Computed values

According to DFT-r2SCAN, Zr$_3$Ti$_3$Ge$_2$P (P-62m, no. 189) has an energy of formation of -1.02 eV/atom. At the DFT (LDA) level, Ge$_5$Si (P-62m, no. 189) (remark: doubtful: it includes the strain energy of another functional's geometry) shows an energy of formation of 0.02 eV/atom. According to DFT-HSE06, Y$_4$P$_3$Bi (Pm-3m, no. 221) (remark: doubtful: it includes the strain energy of another functional's geometry) has an energy of formation of -1.55 eV/atom. At the rVV10 level, HfSnS$_4$ (C2/c, no. 15) shows an energy of formation of -1.04 eV/atom. At the SOGGA level, Ba₂LaRuO₆ (Fm-3m) (remark: not the ground state; doubtful: it includes the strain energy of another functional's geometry) shows an energy of formation of -2.43 eV/atom. At the DFT (LDA) level, Ag$_2$CdSiSSe$_3$ (Cm, no. 8) (remark: doubtful: it includes the strain energy of another functional's geometry) shows an energy of formation of -0.32 eV/atom. At the DFT (LDA) level, SrHg$_2$InBi (C2/m, no. 12) (remark: doubtful: it includes the strain energy of another functional's geometry) shows an energy of formation of -0.39 eV/atom. At the MS-B86bl level, TaNb$_3$Cr$_3$ (P6mm, no. 183) (remark: doubtful: it includes the strain energy of another functional's geometry) shows an energy of formation of 0.10 eV/atom. At the DFT (LDA) level, MoWO6 (P4mm) shows an energy of formation of -2.40 eV/atom. According to GAM, a two-dimensional (2D) nanosheet of Mg$_2$Al$_2$Se$_3$Te$_2$ (P-3m1, no. 164) (1 layer) (remark: doubtful: it includes the strain energy of another functional's geometry) has an energy of formation of -0.34 eV/atom. At the vdW-DF-C09 level, Co4PtNi15 (P4/mmm) (remark: doubtful: it includes the strain energy of another functional's geometry) shows an energy of formation of 0.00 eV/atom. At the MACE-MPA-0 (machine-learned potential) level, CaNi$_4$Si$_2$ (P4$_2$/mnm, no. 136) shows an energy of formation of -0.53 eV/atom.